First-principles data

| Formula | Symmetry | Case | Method | Remark | Result |
|---|---|---|---|---|---|
| gaseous CoBr(CO)3 | - | name: bromotricarbonylcobalt | r2SCAN-D4//ωB97X-D3(BJ) | not checked against measurements; the double hybrid and the other functionals disagree; a ground state's spin is unsure | E(neutral) − E(anion) with both at the neutral equilibrium geometry 1.68 eV |
| 4H-SiC | P6_3mc, no. 186 | H interstitial paired with Si on the C site, 4H polytype, charge -1, Cs symmetry, local vibrational mode: the 2nd highest of 3 | HSE06 at r2SCAN's lattice | - | harmonic frequency 1470 1/cm |
| Lu-doped polar orthorhombic Hf0.5Zr0.5O2 (Pca2₁) with Lu on 6.25% of cation sites and charge-compensating vacancies on 1.56% of O sites | - | (111)-oriented film at 0% biaxial strain, single Hf15Zr15Lu2O63 special quasirandom structure | GGA-PBEsol | not checked against measurements | orientationally averaged static dielectric constant, clamped cell 23.9; low-frequency dielectric constant along the growth direction at constant strain 23.6; average high-frequency dielectric constant ε_∞ 5.25; ε_aa(0) at fixed strain, a being the long axis 20.9; b-axis static k value at fixed strain 25.8; ε_cc(0) at fixed strain, c being the polar axis 25.0 |
| amorphous In-Ga-O with In:Ga = 2:1 | - | O atom (bonded to 2 In and 1 Ga; 3.06 Å from the defect) at an O vacancy holding one H (charge -1; as H on metal; the missing O was bonded to 2 In and 1 Ga; nearest metals In at 1.8 Å, In at 2.2 Å, Ga at 2.9 Å, Ga at 3.2 Å and Ga at 3.2 Å) | HSE06 on r2SCAN geometries | such values missed their lab check; a learned potential made the glass; it may ionize in a larger cell; metals trap two of the electrons, and in HSE06 such forms are almost never as stable as charge +1 | oxygen-17 quadrupolar coupling C_Q 6.35 MHz |
| S vacancy filled by N2 in a freestanding 2H-MoS2 monolayer | - | - | rev-vdW-DF2 | the same atoms are lower as another defect; a lower bound, as the guest's own compounds aren't counted; not checked against measurements | formation energy in charge state 0, Mo-rich conditions, with N in equilibrium with N2 gas 1.88 eV; formation energy in charge state 0, S-rich conditions, with N in equilibrium with N2 gas 3.22 eV |
| decomposition of chemisorbed or physisorbed TiH(NH2) to surface-bound Ti(NH2) and H on N/Ti-terminated TiN(100) | - | - | RPBE//rev-vdW-DF2 | this method puts whole depositions too far uphill | ΔE_r (each adsorbed species calculated separately) 1.31 eV |
| the gas-phase ion-pair formation e⁻ + PhNO2 → C6H4NO2⁺ (SMILES O=[N+]([O-])c1[c]cccc1) (rearranged) + H⁻ + e⁻ | - | parent molecule: nitrobenzene | B2GP-PLYP-D3(BJ)//ωB97X-D3(BJ) | not checked against measurements | minimum energy thermochemically required for the reaction at 0 K 11.98 eV |
| In-Ga-Zn oxide (amorphous, 1:1:2 metal atomic ratio) | - | O atom (bonded to 1 In, 1 Ga and 1 Zn; 3.82 Å from the defect) at interstitial H (charge +1; as a hydroxyl; nearest metals Zn at 2.3 Å, Zn at 2.6 Å, Zn at 2.6 Å, In at 2.7 Å and In at 2.8 Å) | r²SCAN | not checked against measurements; a learned potential made the glass; without the cell's charged background, about 0.2 eV higher per unit of positive charge; with the core hole its sign may differ | ΔE_B(O 1s, initial state) with respect to the pristine-film O average 0.00 eV; defect-induced initial-state shift in the O 1s binding energy of the same atom 0.17 eV |
| Al on In's site near the interface of amorphous HfO2 on amorphous In2O3 | - | 3.0 Å into the amorphous In2O3 from interface 1 | TASK | one site in one model; shallow levels aren't counted | stable defect charge at E_F − E_V = 0, with E_V that of a-In2O3 2 e; stable defect charge for the Fermi level at the bottom of the conduction band of amorphous In2O3 0.00 e |
| isolated system of one neutral titanium atom and one neutral iron atom | - | lowest-lying electronic state obtained | scalar-relativistic r2SCAN | - | E(HOMO) at a distance of 0.2 Å -2.66 eV; E(HOMO) at a distance of 0.25 Å -5.63 eV; E(HOMO) at a distance of 0.3 Å -5.60 eV; E(HOMO) at a distance of 0.35 Å -5.18 eV; E(HOMO) at a distance of 0.4 Å -4.98 eV; E(HOMO) at a distance of 0.45 Å -4.25 eV |
| gas-phase reaction HfCpCl3 + cyclo[CH2SiH2CH2SiH2] → Hf(CH2SiH2CH2SiH2(cyclo[CHCHCHCHCH]))Cl3 | - | second reactant: a molecular model of a carbosilane ring of two Si; surface modeled: a low-k organosilicate | ωB97X-D3(BJ) | the new group bends back onto the metal, which a surface may not allow | Hf···C distance for the cleaved bond in the product 4.64 Å; BO_Mayer(Hf–C) of the broken bond in the product 0.00; r(Hf–C) for the bond formed in the product 2.18 Å; MBO of the newly formed Hf–C bond in the product 1.04; r(Si–C) for the bond formed in the product 1.89 Å; MBO of the newly formed Si–C bond in the product 0.95 |
| thermal-mode ALD of NiAl, step 1 Ni(PF3)4, step 2 Al(CH3)2Cl, step 3 H2, on the NiAl(110) growth surface with both Al and Ni in the terminating layer | - | doses: 10 Pa for 2 s then 100 Pa for 10 s then 100 Pa for 10 s, with 5 s purges | a mean-field microkinetic model on r2SCAN+rVV10//rev-vdW-DF2 (worse than guessing on published processes) | this model missed its lab check; saturation is unsure, as dense layers rebuild the surface; the cycles deposit an excess of the co-reactant's metal, with solid C favoured; the co-reactant alone keeps depositing its own metal | net GPC (Al, 400 °C) 11 atoms/nm²; net GPC (Ni, 400 °C) 0.00 atoms/nm² |
| amorphous In-Zn-O with In:Zn = 1:3 | - | O atom (bonded to 2 In and 2 Zn; 3.58 Å from the defect) at an O vacancy (charge 0; the missing O was bonded to 1 In and 3 Zn; nearest metals Zn at 1.7 Å, In at 1.9 Å, Zn at 1.9 Å, Zn at 2.2 Å and Zn at 3.0 Å) | r²SCAN | such values missed their lab check; a learned potential made the glass; it may ionize in a larger cell; the sign means little, as η is near 1 | oxygen-17 quadrupolar coupling C_Q 3.70 MHz; quadrupolar asymmetry 0.97 |
| gas-phase dissociative ionization e⁻ + c-C2H4O → C2H3O (SMILES [CH]1CO1) + H⁺ + 2 e⁻ | - | parent molecule: ethylene oxide | r2SCAN-D4//ωB97X-D3(BJ) | - | minimum energy thermochemically required for the reaction at 0 K 17.81 eV |
| B_Si substitutional defect at the coincidence-site interface of tetragonal-phase WSi2(110) and Ti-terminated TiN(111) | - | on the most loosely packed Si site, 0.71 nm²/solute, 4:9 matched surface cells, rotated 0.2°, TiN strained by 1.2%/0.4% | r²SCAN | not checked against measurements; an idealized interface, with no sites tried inside the TiN | solute segregation energy, referenced to a substitutional site in bulk WSi2 (negative values favour segregation) -0.11 eV |
| gaseous PbCl4 | - | name: lead tetrachloride | ωB97X-D3(BJ) | - | Pb–Cl interatomic distance (central atom to ligand) 2.354 Å; smallest angle between two Pb–Cl bonds at the same Pb atom 109 deg; ∠(Cl–Pb–Cl)_max 110 deg |
| gas-phase reaction Ru(iPr-amd)2(CO)2 + H2 → RuH(iPr-amd)(CO)2 + HiPr-amd | - | iPr-amd: N,N'-diisopropylacetamidinato | ωB97M(2)//PBE0-D3(BJ) | not checked against measurements; oxidative addition wasn't searched | single-step enthalpy of the transition state relative to separated reactants at 298 K 127.4 kJ/mol |
| silanol-terminated SiO2 (α-cristobalite, (101) face) with 4.9 single ≡Si–OH sites per nm² | - | C atom (in C4H11O2Si; bonded to 2 H, C and Si) of the adsorbed product of the step O-Si(nPr)(OMe)2* + H2O → O-Si(nPr)(OH)(OMe)* + MeOH (earlier: Si(nPr)(OMe)3 binds at O-H and loses OMe as MeOH), 0.61 nm⁻² coverage | r2SCAN on r2SCAN+rVV10 geometries | the product may have lower forms | ground-state Bader charge of C -0.69 e; Bader atomic charge q(C) in the core-hole final state, hole charge counted -1.38 e; gain in QTAIM electron population of the adsorbate due to the core hole (exaggerates the charge transfer) 0.09 |
| rutile GeO2 | P42/mnm | Si on Ge's site | r²SCAN | - | silicon Bader net charge at a total defect charge of 0 3.34 e |
| gaseous SnH2 | - | name: tin dihydride | binary-encounter-Bethe (BEB) theory on Hartree-Fock orbitals with an ωB97M-V threshold | not checked against measurements | peak position of the electron-impact ionization cross section 48 eV |
| wurtzite-type Ga0.75Sc0.25N with yttrium substituted on 16.7% of the cation sites | - | zero pressure, single Ga28Sc12Y8N48 SQS realization, uniform (no nucleation or domain walls) switching through the layered hexagonal structure | r2SCAN+rVV10 | this method missed its lab check; real films switch at far lower fields | E_c,int from the path's maximum slope, forward direction 16.4 MV/cm; intrinsic coercive field from the maximum slope of the switching path, backward 17.3 MV/cm |
| CH3C(O)NCH2(ads) on Cu(111) | - | - | detailed balance with unit sticking on optB88-vdW//rev-vdW-DF2 | the same calculation in rev-vdW-DF2 missed its lab check on binding energies | log10 of the desorption rate constant in s⁻¹ at 200 °C 5.2; log10 of the desorption rate constant in s⁻¹ at 300 °C 7.5; log10 of the desorption rate constant in s⁻¹ at 400 °C 9.1 |
| arsenic-substituted AlN in the wurtzite structure at an anion-site concentration of 4.17% | - | relaxed lattice, Al48N46As2 simulation cell | GGA-PBEsol | not checked against measurements | a-axis lattice parameter 3.149 Å; unit-cell edge c 5.038 Å |
| an isolated pair of neutral N and Hg atoms | - | lowest electronic state found, relative to the separate atoms | scalar-relativistic r2SCAN | not checked against measurements | pair potential V(r) at r = 1.1 Å 38.39 eV; pair potential V(r) at r = 1.2 Å 23.63 eV; pair potential V(r) at r = 1.3 Å 14.40 eV; pair potential V(r) at r = 1.4 Å 8.677 eV; pair potential V(r) at r = 1.5 Å 5.201 eV; pair potential V(r) at r = 1.6 Å 3.152 eV |